Simulation summary

compound	case	theory	remark	log10 of net reaction events per site per second at 150 °C, disregarding competing reactions	log10 of net reaction events per site per second at 250 °C, disregarding competing reactions	log10 of net reaction events per site per second at 350 °C, disregarding competing reactions
amorphous SiO<sub>2</sub> with 4.1 OH/nm²	reaction O-[C5H13O2Si]* + Mo(NtBu)2(NMe2)2 → O-Mo(NtBu)2(NMe2)* + [C5H13O2Si]NMe2 (Mo(NtBu)2(NMe2)2 = bis(tert-butylimido)bis(dimethylamido)molybdenum) at a full inhibitor layer of trimethoxy(propyl)silane (bound by Si(nPr)(OMe)3 + H* → SiC5H13O2* + CH4O; 2.8 per nm²), less one molecule per cell,, 1.45 nm² cell, gas at 10 Pa	transition-state theory on HSE06-D3(BJ)//r2SCAN+rVV10	not checked against measurements; an unconfirmed saddle; one patch of a glass that a learned potential made; the separated products may be too high; the slab has a lower form; with estimated vibrations	-26.5	-22.6	-19.9